Computed values

| Compound | System | Method | Remark | Quadrupole coupling C_Q of ⁷¹Ga [MHz] |
|---|---|---|---|---|
| In-Ga-O in the amorphous phase (In:Ga at. ratio 1:5) | Ga atom (bonded to 5 O; 3.72 Å from the defect) at an O vacancy holding two H (charge 0; as two H on metals; the missing O was bonded to 3 Ga; nearest metals Ga at 1.9 Å, Ga at 1.9 Å, Ga at 2.1 Å, Ga at 3.1 Å and Ga at 3.6 Å) | HSE06 on r2SCAN geometries | such values missed their lab check; a learned potential made the glass; the sign means little, as η is near 1 | 9.8 |
| Ga2O3 with an amorphous structure | Ga atom (bonded to 5 O at 1.90 to 2.19 Å), defect-free, quenched sample 7 | LAK on r2SCAN geometries | such values missed their lab check; a learned potential made the glass | 5.1 |